First-principles data

HSEsol gives neutral V(Ni) in nickel germanide Ni3Ge in #194 (24-atom cell) a density of electronic states g(E) within roughly 0.4 eV on either side of the Fermi level of 0.415 states/eV per atom.
r²SCAN+rVV10 gives a neutral Ge vacancy (site 1 of 2) in Mn2FeGe3 in Cmmm (36-atom cell, from the pure elements) an E_f of 2.54 eV.
r²SCAN gives the sodium gold bromide Na5AuBr4 in #12 a mean atomic volume of 26.2 Å^3/atom.
r²SCAN+D3(BJ) predicts that Sn3S4Se2 in #12 (remark: doubtful) has a directional harmonic mean hole mass ⟨1/m_h*⟩⁻¹ of 0.505 m_e.
r²SCAN predicts that intermetallic SrNi2Al9 in #191 has a density of electronic states g(E) within roughly 0.4 eV on either side of the Fermi level of 0.325 states/eV per atom.
PET-MAD-S 1.6 (machine-learned potential) predicts that intermetallic NbCu2 in #191 has a lowest ω_opt(Γ) (< 0 if imaginary) of 93.20 cm^-1.
r²SCAN predicts that Hg(Al) (6-fold site) in intermetallic Ca3Mg2Al7 in #12 (1 in 21) has a density of electronic states g(E) within roughly 0.4 eV on either side of the Fermi level of 0.393 states/eV per atom.
HSE06 predicts that intermetallic VPdAu (110) in #107 (9.7 Å film) has a calculated band-gap energy of 0.00 eV.
PET-MAD-S 1.6 (machine-learned potential) predicts that intermetallic CaY2Ru (110) in #123 (4.8 Å film) has a surface energy of 0.85 J m-2.
MS1 gives the yttrium nickel telluride Y2Ni2Te in #187 a density of electronic states g(E) within roughly 0.2 eV on either side of the Fermi level of 1.105 states/eV per atom.
PET-OMat-S+D3(BJ) (machine-learned potential) predicts that neutral V(Zn) (site 1 of 3) in Cd4Zn3Se2Te5 in #160 (42-atom cell, from the pure elements) has an E_f of 1.97 eV.
r²SCAN predicts that a slab model of the (11-20) surface of intermetallic BaAuGa2 (about 9 Å thick (on the ordered crystal's own axes), with Cd for the outermost Ga) has a work function Φ of 3.41 eV.
PBEsol gives In2Ga2As3Sb (010) in #8 (8.4 Å film) a calculated band-gap energy of 0.92 eV.
r²SCAN+D4 gives a neutral H interstitial in KCuF3 in Pm-3m (40-atom cell, from the pure elements) an E_f of 2.72 eV.
PBEsol+DMFT gives the yttrium iron iridium silicide YFeIrSi2 in #119 a maximum long-time d-shell magnetic moment in the paramagnetic phase of 0.229 Bohr magnetons, a largest instantaneous d-shell moment m_inst of 1.692 Bohr magnetons and a quasiparticle mass enhancement of 1.236.
r²SCAN predicts that Mg(Li) in layered LiRhO2 (1 in 13) has a largest single-site spin moment (m_max) of 0.095 Bohr magnetons.
HISS+SOC predicts that a slab model of the (001) surface of intermetallic AuIn (about 13 Å thick, with Sn for the outermost In) has a calculated band-gap energy of 0.00 eV.
PBEsol gives Ge(B) (site 1 of 2) in Fe2B2O5 in #2 (1 in 8) a density of electronic states g(E) within roughly 0.4 eV on either side of the Fermi level of 0.300 states/eV per atom, a spin polarisation near the Fermi level of -96.02 %, a cell spin magnetic moment of 33 Bohr magnetons and a largest single-site spin moment (m_max) of 3.534 Bohr magnetons.
SevenNet-l3i5 (machine-learned potential) gives CaYO2Cl in #12 a formation enthalpy of -3.08 eV/atom.
HSE06 predicts that Zn5SSe3Te (11-20) in #160 (4.0 Å film) has a calculated band-gap energy of 3.47 eV.
HSE06 predicts that the (100) surface of Ce2Pd2Pb in P4/mbm (11.7 Å film) has a density of electronic states g(E) within roughly 0.2 eV on either side of the Fermi level of 0.946 states/eV per atom.
rev-vdW-DF2 gives a (10-10) film of LaRhGa (about 12 Å thick (on the ordered crystal's own axes), with Zr for the outermost La) a work function Φ of 3.96 eV.
BEEF-vdW predicts that a slab model of the (110) surface of intermetallic NbRh2Al (about 8 Å thick, with Sn for the outermost Al) has a density of electronic states g(E) within roughly 0.2 eV on either side of the Fermi level of 0.758 states/eV per atom.
MS-PBEl predicts that Mg(Hf) in 1T-HfTe2 (25% Mg) has a density of electronic states g(E) within roughly 0.4 eV on either side of the Fermi level of 0.457 states/eV per atom.